Y₃InS₆ (R3); MACE-MPA-0 (machine-learned potential); shear modulus (Hill average): 22.94 GPa; Young's modulus (Hill average): 61.75 GPa; elastic constant C11: 101.1 GPa; elastic constant C12: 60.40 GPa; elastic constant C13: 47.35 GPa; elastic constant C33: 92.20 GPa